CaCo2Si2 (I4/mmm) by TASK (remark: not checked against measurements) -> ballistic conductance per area (across the (001) plane) 0.537 ×10¹⁵ S/m², ballistic conductance per area (across the (100) plane) 0.437 ×10¹⁵ S/m², ballistic conductance per area (across the (110) plane) 0.430 ×10¹⁵ S/m², ballistic conductance per area (across the (101) plane) 0.460 ×10¹⁵ S/m², ballistic conductance per area (across the (111) plane) 0.438 ×10¹⁵ S/m², ballistic conductance per area (mean over all planes) 0.470 ×10¹⁵ S/m²
bixbyite In2O3 (Ia-3), N on O's site next to interstitial F, charge -1, spin 1/2, about C1 symmetry, nucleus: O with 4 In at 2.17 to 2.21 Å, 2.8 Å from the atom with the most spin by DD-PBE0 on HSE06 geometries (remark: a lower, rearranged state exists) -> isotropic ¹⁷O hyperfine coupling a -11.7 MHz, axial ¹⁷O hyperfine coupling b (A∥ = a + 2b) -6.59 MHz, quadrupole coupling eQVzz/h of ¹⁷O 1.01 MHz, net spin on the atom (in its Voronoi cell) 0.036 electrons
ferroelectric orthorhombic hafnium(IV) oxide, O vacancy defect (v_O), O site with 4 Hf ligands, mean bond length 2.18 Å, net spin moment 0 μB when the charge is +2 and 1 μB when it is +1, metastable geometry at charge +1 by HSE06 (remark: such values missed their lab check) -> relaxation energy (charge +2, from the geometry of charge +1) 1.40 eV, Huang Rhys factor (charge +2, from the geometry of charge +1) 65, effective phonon energy (charge +2, along the +2/+1 configuration coordinate) 18 meV, relaxation energy (charge +1, from the geometry of charge +2) 1.48 eV, Huang Rhys factor (charge +1, from the geometry of charge +2) 62, effective phonon energy (charge +1, along the +2/+1 configuration coordinate) 21 meV
Mo (Im-3m), Sb on Mo's site at the 1/2⟨111⟩ edge dislocation, Burgers vector 1/2⟨111⟩, line along ⟨112⟩, glide plane (110), one defect per 7.7 Å of line by GGA-PBEsol -> distance from Sb to its nearest atom (in the bulk) 2.77 Å, Löwdin charge of Sb (in the bulk) 0.05 e
amorphous indium gallium zinc oxide with an atomic ratio of In:Ga:Zn = 2:1:3, O atom (bonded to 1 In and 2 Zn; 2.77 Å from the defect) at interstitial H (charge -1; as H on metal; nearest metals Zn at 1.7 Å, In at 2.0 Å, Zn at 3.0 Å, In at 3.0 Å and Zn at 3.5 Å) by r²SCAN (remark: not checked against measurements; a learned potential made the glass; usually not the lowest form at this charge; without the cell's charged background, about 0.2 eV higher per unit of positive charge; with the core hole its sign may differ) -> initial-state O 1s binding-energy shift (relative to its element's mean in the defect-free film) -0.44 eV, initial-state O 1s binding-energy shift (relative to the same atom without the defect) -0.34 eV
α-quartz SiO2(0001) with 9.7 F per nm², etch step (*O)SiF3 + HCl(g) → *OH + SiClF3(g) (HCl breaking the last Si-O back bond; once the site has reacted with 1 HF), 1.44 nm² cell by HSE06-D3(BJ)//r2SCAN+rVV10 with a CCSD(T) cluster correction (remark: not checked against measurements) -> adsorption energy before reaction (negative if bound) -0.20 eV, reaction energy (from the separated reactants to the separated products) 0.48 eV, reaction energy (from the separated reactants to the adsorbed products, before desorption) 0.07 eV, desorption energy of the gaseous product 0.42 eV
zinc-blende GeSi (F-43m), Pt on Si's site, ordered model, neutral by GGA-PBEsol (remark: rough, as its electronic state depends on the k-points; rough, as an atom is too loosely held to be harmonic; the force constants are rough) -> stretching force constant between Pt and Ge (the 4 nearest Ge) 8.3 eV/Å²
amorphous indium gallium zinc oxide with an atomic ratio of In:Ga:Zn = 1:4:1, O atom (bonded to 2 In and 1 Ga; 2.91 Å from the defect) at an O vacancy holding one H (charge +1; as H on metal; the missing O was bonded to 1 In and 2 Ga; nearest metals Zn at 2.0 Å, In at 2.3 Å, Ga at 2.7 Å, Ga at 3.1 Å and Ga at 3.4 Å) by LAK on r2SCAN geometries (remark: such values missed their lab check; a learned potential made the glass; includes a lasting rearrangement of the glass) -> quadrupole coupling C_Q of ¹⁷O 4.79 MHz
Σ29 (423)[11-2] symmetric tilt grain boundary in rock-salt TiN by PBEsol + Landauer transport (remark: the same calculation in r2SCAN missed its lab check on pure metals' clean boundaries) -> specific resistance 1.12 fΩ m², mean electron reflection probability 59.2 %, Landauer conductance per area 0.5296 ×10¹⁵ S/m²
gas-phase dissociation EtOH → OEt + H, parent molecule: ethanol by PBE0-D3(BJ)//ωB97X-D3(BJ) (remark: not checked against measurements; a structure keeps a stray imaginary mode) -> bond dissociation energy at 0 K 4.16 eV
two-atom system of uncharged Al and Ta in free space, lowest electronic state found, head-on collision, vs. center-of-mass energy by scalar-relativistic MP2 (remark: not checked against measurements) -> distance of closest approach (at 300 eV) 0.777 Å, distance of closest approach (at 3000 eV) 0.3816 Å
Al2O3 on In0.5Ga0.5As(110), As atom (bonded to 2 Ga at 2.46 Å and 1 In at 2.67 Å; 2.5 Å from the defect's centre; 0.5 Å into the In0.5Ga0.5As from the interface) at a Ga dangling bond (backed by three As) (charge +1; 1.3 Å into the In0.5Ga0.5As from the interface) in a stack by HSE06 (remark: one small model of the interface; the alloy is an ordered stand-in) -> intrinsic-atomic-orbital (IAO) charge of As (ground state) -0.26 e
W2CoB2 (Immm, no. 71), r2SCAN-relaxed structure, a < b < c by LAK -> ballistic conductance per area (across the (111) plane) 0.739 ×10¹⁵ S/m²
Cu3SbS4 (Pmn21), r2SCAN structure, axes c < b < a by LAK + Boltzmann transport with a constant relaxation time (remark: the same calculation in r2SCAN missed its lab check on Hall coefficients for a constant mean free path; its Fermi surface is small, so slight doping could change this greatly; it has a gap, or nearly one, in some functional, so may be no metal) -> ordinary weak-field Hall coefficient at 295 K (negative if electron-like) (field along a) -16200 ×10⁻¹⁰ m³/C, ordinary weak-field Hall coefficient at 295 K (negative if electron-like) (field along b) -15800 ×10⁻¹⁰ m³/C, ordinary weak-field Hall coefficient at 295 K (negative if electron-like) (field along c) -17100 ×10⁻¹⁰ m³/C, ordinary weak-field Hall coefficient at 295 K (negative if electron-like) (averaged over directions) -16400 ×10⁻¹⁰ m³/C
clean AlN(0001) with N adatoms, reaction 2 N (adatoms) → N2(g) (desorption of a group V dimer) at two adatoms in neighbouring hollows (bare N and bare N), not counting the cost of moving one adatom there from the 2×2 pattern, 1.00 nm² cell by r2SCAN+rVV10 (remark: not checked against measurements) -> reaction energy (to the separated products) 3.43 eV
gas-phase dissociative electron attachment e⁻ + GeH3(iBu) → GeH2(iBu)⁻ + H by B2GP-PLYP-D3(BJ)//ωB97X-D3(BJ) (remark: not checked against measurements) -> thermochemical threshold energy at 0 K 2.09 eV